Computed values

r²SCAN+rVV10 gives a neutral missing tellurium atom (v_Te) in MgTe (magnesium telluride) [R-3m] (supercell of 28 atoms, under magnesium-rich conditions) (remark: doubtful: it includes the strain energy of another functional's geometry) an E_form of 1.65 eV.
DFT (r2SCAN) predicts that a Co₃Cu(110) slab [P4/mmm] (film thickness 7.0 Å) has a near-Fermi-level density of states (DOS, window half-width ≈ 0.2 eV) of 0.741 states/eV per atom, a spin polarisation near the Fermi level of -68.56 % and a maximum local spin moment of 1.979 μB.
DFT (PBEsol) gives VMoPt₄ [Pmmm] a near-Fermi-level density of states (DOS, window half-width ≈ 0.4 eV) of 0.655 states/eV per atom.
TASK gives a titanium-on-gallium substitution (Ti_Ga) in rhombohedral lanthanum gallium oxide [R-3c] (25% Ti-doped) a net μ_spin per cell of 1 μB and a maximum local spin moment of 0.855 μB.
DFT (r2SCAN) gives an antimony-on-sulfur substitution (Sb_S) (next to 3 Sn) in ZrSn₃S₄Se₄ [C2/m] (1-in-8 replacement) an a-axis length of 13.08 angstrom, a cell length b of 7.658 angstrom, a length of lattice vector c of 7.951 angstrom, an average distance from the dopant site to its 3 nearest neighbors of 2.555 angstrom and a ΔV_atom/V_atom of 6.963 %.
PET-OMAD-S (machine-learned potential) gives a CuGeNO(110) slab [Pmc2₁] (film thickness 8.4 Å) an E_surf of 1.19 J/m^2.
DFT (r2SCAN) gives CrMn2C [Cmcm] a near-Fermi-level density of states (DOS, window half-width ≈ 0.4 eV) of 0.940 states/eV per atom.
DFT (PBEsol) gives BaCaP₂ [P-6m2] a modulus of rigidity (Hill average) of 27.43 GPa, a Hill-averaged Young's modulus of 69.07 GPa, an elastic constant C11 of 84.92 GPa, an elastic constant C12 of 38.79 GPa, an elastic constant C13 of 24.85 GPa and an elastic constant C33 of 84.16 GPa.
PET-MAD-S 1.6 (machine-learned potential) gives Zr₄Ti₄Zn₄Ga₃Si [I222] an atomic volume of 16.8 A^3/atom.
HSE12s predicts that a sheet of TeAsCl (remark: doubtful) has an ionization potential (IP) of 5.80 eV.
HISS predicts that a BiAs₃Se₆(010) slab [P2₁/m] (film thickness 7.7 Å) has a theoretical bandgap of 1.31 eV.
DFT (PBEsol) gives neutral germanium on the iridium site (Ge_Ir) (site 3 of 3) in Sr₂Ir₄GeSb₃ [P-4m2] (simulation box of 30 atoms) a near-Fermi-level density of states (DOS, window half-width ≈ 0.4 eV) of 0.530 states/eV per atom.
DFT (PBEsol) gives neutral tantalum on the rhodium site (Ta_Rh) (next to 4 Rh, 4 Ta and 4 Ti) in Ti₂TaRh₃ [P4/mmm] (relative to the pure elements, supercell of 24 atoms) an E_form of 1.85 eV.
sX-LDA gives an Al₂GeO₅(001) slab [Cmcm] (film thickness 14.2 Å) a theoretical lowest direct band-gap energy E_dir of 5.224 eV.
r²SCAN+SOC predicts that a BaIr₈P₄(110) slab [I4/m] (film thickness 7.3 Å) has a near-Fermi-level density of states (DOS, window half-width ≈ 0.2 eV) of 0.422 states/eV per atom.
PET-OMat-S (machine-learned potential) gives a neutral missing tin atom (v_Sn) in BaAgAuSnSe₄ [C2] (relative to the pure elements, supercell of 32 atoms) an E_form of 3.81 eV.